Within r²SCAN+rVV10, the reaction [C4H8O]H* + Hf(NMe2)4 → [C4H8O]Hf(NMe2)3* + HNMe2 (Hf(NMe2)4 = tetrakis(dimethylamido)hafnium) at a full inhibitor layer of butanal (bound by butanal + H* → C4H9O*; 3.0 per nm²) on hydroxylated monoclinic ZrO2(-111), with 4.5 bridging OH per nm² (1.33 nm² cell) (remark: not checked against measurements) is found to have a reaction energy (from the separated reactants to the adsorbed products) of -1.18 eV and a reaction energy (from the separated reactants to the separated products) of -0.44 eV. Within rev-vdW-DF2, O2 adsorbed on Rh(111) precovered with 6.0 O per nm² (1.01 nm² cell) is found to have a shortest bond from adsorbate O to surface Rh of 1.98 Å and a O-O bond length within the adsorbate of 1.39 Å. An N atom (in C6H18N3Zr; bonded to 2 C and Zr; one of 3 alike) of the adsorbed product of the step Si-H* + Zr(NMe2)4 → Si-Zr(NMe2)3* + HNMe2 on silicon (100) surface in the 2×1 reconstruction with one hydrogen atom bonded to each dimer atom (adsorbate coverage of 0.85 per nm²) was studied in r²SCAN ΔSCF on r²SCAN+rVV10 geometries (remark: its lab check passed, but had no case like this; the product may have lower forms), where its core-level N 1s binding energy (from the vacuum level of the adsorbate-free surface, calibrated to one measured line) equals 402.95 eV. Within r2SCAN, an unsupported nanowire of diameter 1.06 nm with its axis along [100], made of Ta in #229 (16 atoms/cell) is found to have a share of the bulk's bonds lost in the ideal cut (bonds of up to 3.44 Å) of 27 % and a share of undercoordinated atoms in the ideal cut of 75 %. gaseous Ta(OEt) (name: ethoxotantalum) was studied in ωB97M-V//ωB97X-D3(BJ) (remark: the singlet is spin-contaminated, so the true gap is probably about twice this), where its electronic energy of the singlet relative to the triplet equals 0.37 eV. Y-doped wurtzite Ga$_{0.75}$Sc$_{0.25}$N with Y on 2.08% of cation sites (zero stress, single Ga$_{35}$Sc$_{12}$YN$_{48}$ SQS, lowest-energy unconstrained switching path found, 48 f.u. reversed) was studied in r2SCAN (remark: not checked against measurements), where its switching barrier equals 88.8 meV per formula unit. A surface O atom (bonded to Si, and to Si of the adsorbate; 0.1 Å above the adsorbate-free surface's top heavy atom) beside the adsorbed product of the step O-SiH2(NEt2)* → O-SiH2(NHEt)* + CH2=CH2 (earlier: SiH2(NEt2)2 binds at O-H and loses NEt2 as HNEt2) on α-cristobalite SiO2(101) with 4.9 single silanols per nm² (coverage 0.61 per nm²) was studied in r²SCAN on r²SCAN+rVV10 geometries (remark: the product may have lower forms), where its Bader charge of O (ground state) equals -1.63 e and its Bader charge of O (with the core hole, counting its charge) equals -0.90 e. Ga$_\text{Al}$ in w-AlN (uncharged defects, mean over crystal directions) was studied in r²SCAN + T-matrix and Boltzmann transport (remark: this method missed its lab check), where its threshold defect concentration (lowering the lattice thermal conductivity at 300 K by 10%) equals 7e+18 cm⁻³ and its threshold defect concentration (lowering the lattice thermal conductivity at 300 K by 50%) equals 1.2e+20 cm⁻³. Within PBEsol, H migration by the interstitial mechanism in 3C-SiC in F-43m (path: the lowest for long-range travel, charge +1) (remark: not checked against measurements) is found to have a lowest principal value of the saddle's elastic dipole less the ground state's orientation average (positive if it expands the crystal) of -5.9 eV, a middle principal value of the saddle's elastic dipole less the ground state's orientation average (positive if it expands the crystal) of 1.5 eV and a highest principal value of the saddle's elastic dipole less the ground state's orientation average (positive if it expands the crystal) of 1.7 eV. Within RPBE, Pt_6 cluster on the clean W-terminated WC(0001) surface (unreacted on the surface) (remark: the same calculation in r2SCAN+rVV10 missed its lab check; a larger cell may hold a lower, longer shape) is found to have an energy of the heaped or upright form less the flat-lying form of 1.44 eV. the gas-phase reaction between MoO$_2$Cl$_2$ and Si$_2$H$_6$ yielding the addition product MoO(SiH$_3$O)(SiH$_3$)Cl$_2$ was studied in ωB97X-D3(BJ), where its reaction entropy at 298 K and 1 bar equals -151.4 J/(mol K) and its zero-point contribution to the reaction enthalpy equals 9.0 kJ/mol. Within r²SCAN+rVV10, perovskite-type CaTiO$_3$ co-doped on the Ti sublattice with 1 Ga and 1 Nb per 8 formula units (zero-stress geometry in P1, lowest-energy atomic arrangement found, axes chosen so that a$_{pc}$ ≤ b$_{pc}$ ≤ c$_{pc}$) (remark: not checked against measurements) is found to have a lattice constant a of 3.812 Å, a lattice constant b of 3.823 Å, a lattice constant c of 3.826 Å, a volume per formula unit of 55.76 Å³, a mean bond angle at the anions that join octahedra of 153.6 degrees and a largest deviation of a cell angle from 90° of 1.1 degrees.